Simulation summary

r2SCAN ΔSCF on r2SCAN+rVV10 geometries predicts that a C atom (bonded to 3 H and O) of intact adsorbed Hf(MeCp)2Me(OMe) on dehydrated a-SiO2 surface carrying free OH groups (1.4 per nm²) alongside strained, exposed Si atoms (coverage 0.69 per nm²) (remark: not checked against measurements; one small patch, and a learned potential made the glass; the surface is metastable, as it has a lower form) has a core-level C 1s binding-energy shift (relative to C bonded to 3 H and O in gaseous Hf(MeCp)2Me(OMe)) of 0.19 eV, an initial-state part of the C 1s shift (relative to C bonded to 3 H and O in gaseous Hf(MeCp)2Me(OMe)) of 0.85 eV and a final-state (screening) part of the C 1s shift (relative to C bonded to 3 H and O in gaseous Hf(MeCp)2Me(OMe)) of -0.66 eV.